Computed values

chalcopyrite CuInSe2 (I-42d, tetragonal), Ga incorporated on the In sublattice (Ga_In), on 1 of 8 sublattice sites / DFT-PBEsol / substitution energy: -0.12 eV
ordered WS0.25Se1.75 (P3m1, trigonal), In incorporated on the W sublattice (In_W) (site 1 of 4), on 1 of 12 sublattice sites / MACE-MPA-0+D3(BJ) (machine-learned potential) / substitution energy: 3.23 eV
cubic CoZrF6, Sc incorporated on the Zr sublattice (Sc_Zr), on 1 of 4 sublattice sites / DFT-r2SCAN (remark: doubtful: the cells may be in different spin or electronic states, so their differences needn't come from the stated change) / substitution energy: 0.26 eV
SiO2 (P1, triclinic), Sb incorporated on the Si sublattice (Sb_Si) (site 3 of 4), on 1 of 8 sublattice sites / DFT (LDA) (remark: doubtful: it includes the strain energy of another functional's geometry) / substitution energy: 6.56 eV
ordered Ta0.5Nb0.5Al3 (P4/mmm, tetragonal), W incorporated on the Nb sublattice (W_Nb), on 1 of 4 sublattice sites / DFT-PBEsol / substitution energy: 1.25 eV
In2GaAl2P5 (Cm, monoclinic), Si incorporated on the P sublattice (Si_P) (site 3 of 5), on 1 of 15 sublattice sites / PBEsol+D3 (remark: doubtful: it includes the strain energy of another functional's geometry) / substitution energy: 1.82 eV
GeBi2Te4 (R-3m, rhombohedral), Br incorporated on the Te sublattice (Br_Te) (6-fold site), on 1 of 16 sublattice sites / optB88-vdW (remark: doubtful: it includes the strain energy of another functional's geometry) / substitution energy: -0.62 eV
baddeleyite-type NbNO, F incorporated on the O sublattice (F_O), on 1 of 8 sublattice sites / DFT-PBE (remark: doubtful: it includes the strain energy of another functional's geometry) / substitution energy: -0.05 eV
ordered Si0.5Ge0.5 (P3m1, trigonal), Al incorporated on the Si sublattice (Al_Si), on 1 of 18 sublattice sites / PET-OMat-S (machine-learned potential) / substitution energy: 0.23 eV
ordered Sn0.125Si0.875 (P-43m, cubic), In incorporated on the Si sublattice (In_Si) (next to 4 Si), on 1 of 28 sublattice sites / DFT-r2SCAN (remark: doubtful) / substitution energy: 0.80 eV
Sb2SeTe2, Bi incorporated on the Te sublattice (Bi_Te) (3-fold site) in a sheet, on 1 of 14 sublattice sites / DFT-PBE (remark: doubtful: it includes the strain energy of another functional's geometry) / substitution energy: 0.81 eV
Nb3AlCN3 (Pmm2, orthorhombic), P incorporated on the C sublattice (P_C), on 1 of 4 sublattice sites / DFT-PBE / substitution energy: 1.46 eV
ordered Ta0.5Nb0.5P (Imm2, orthorhombic), S incorporated on the P sublattice (S_P) (next to 4 Nb and 2 Ta), on 1 of 18 sublattice sites / DFT-PBE (remark: doubtful) / substitution energy: -0.14 eV
ordered Ta0.5Nb0.5Co3 (P4/mmm, tetragonal), W incorporated on the Ta sublattice (W_Ta), on 1 of 4 sublattice sites / MACE-MPA-0 (machine-learned potential) / substitution energy: 0.66 eV
GeSb2SeTe3, I substituting for Te (next to 3 Ge) in a sheet, 1 in 12 / MACE-MPA-0 (machine-learned potential) / substitution energy: -0.56 eV
InGa2PAs2 (P3m1, trigonal), Cd incorporated on the Ga sublattice (Cd_Ga) (next to 1 As and 3 P), on 1 of 8 sublattice sites / PET-OMat-S (machine-learned potential) / substitution energy: 0.57 eV
omeiite (OsAs2) (Pnnm, orthorhombic), C incorporated on the As sublattice (C_As), on 1 of 16 sublattice sites / PET-OMat-S+D3(BJ) (machine-learned potential) / substitution energy: 3.81 eV
CoRhAl6 (P-6m2, hexagonal), Sn incorporated on the Al sublattice (Sn_Al) (next to 3 Rh), on 1 of 24 sublattice sites / PET-OMat-S (machine-learned potential) / substitution energy: 1.91 eV
RbKSe3 (P1), As substituting for Se (site 2 of 4), 1 in 18 / PBE+D3 (remark: doubtful: it includes the strain energy of another functional's geometry) / substitution energy: 1.65 eV
inverse spinel MgGa2O4 (Imma, orthorhombic), Zn incorporated on the Ga sublattice (Zn_Ga) (4-fold site), on 1 of 16 sublattice sites / DFT-PBE / substitution energy: 3.02 eV
Ge3Si3N8 (Cc), S substituting for N (site 4 of 8), 1 in 16 / DFT-PBE (remark: doubtful) / substitution energy: 3.97 eV
Si3C (P3m1, trigonal), B incorporated on the C sublattice (B_C), on 1 of 9 sublattice sites / DFT-PBEsol / substitution energy: -1.15 eV
PtPdTe4 (P-3m1, trigonal), Se incorporated on the Te sublattice (Se_Te) (next to 3 Pt), on 1 of 16 sublattice sites / DFT-PBE (remark: doubtful: it includes the strain energy of another functional's geometry) / substitution energy: 0.10 eV
2H-MoTe2 (P63/mmc, hexagonal), Fe incorporated on the Mo sublattice (Fe_Mo), +2% (0001) epitaxial strain, dopant fraction 1/8 / PET-OMat-S (machine-learned potential) (remark: doubtful: it includes the strain energy of another functional's geometry) / substitution energy: 1.36 eV
Hf2GeSiO8 (I-4, tetragonal), Ta incorporated on the Hf sublattice (Ta_Hf) (site 1 of 2), on 1 of 4 sublattice sites / DFT-PBE (remark: doubtful) / substitution energy: 3.63 eV
andalusite (Al2SiO5), Ge incorporated on the Al sublattice (Ge_Al) (6-fold site), on 1 of 8 sublattice sites / SCAN (remark: doubtful: it includes the strain energy of another functional's geometry) / substitution energy: 6.55 eV
Hf3Rh3Si2Ge (P3, trigonal), As incorporated on the Si sublattice (As_Si) (next to 3 Hf and 6 Rh), on 1 of 6 sublattice sites / DFT-PBEsol / substitution energy: 0.58 eV
HgSiN2 (R3m, rhombohedral), In incorporated on the Si sublattice (In_Si), on 1 of 7 sublattice sites / SCAN (remark: doubtful: it includes the strain energy of another functional's geometry) / substitution energy: 1.05 eV
GeSi3 (P3m1), P substituting for Si (site 5 of 9), 1 in 27 / MACE-MPA-0 (machine-learned potential) / substitution energy: -0.05 eV
InGa2AlO6 (R3, rhombohedral), Pb incorporated on the Al sublattice (Pb_Al), on 1 of 4 sublattice sites / DFT (LDA) (remark: doubtful: it includes the strain energy of another functional's geometry) / substitution energy: 7.13 eV
PtPd2 (P-3m1, trigonal), Co incorporated on the Pd sublattice (Co_Pd) (next to 12 Pd), on 1 of 16 sublattice sites / r²SCAN+rVV10 (remark: doubtful: it includes the strain energy of another functional's geometry) / substitution energy: -0.28 eV
Ge3N4 (I-43d, cubic), C incorporated on the N sublattice (C_N), on 1 of 16 sublattice sites / MACE-MPA-0+D3(BJ) (machine-learned potential) / substitution energy: 2.28 eV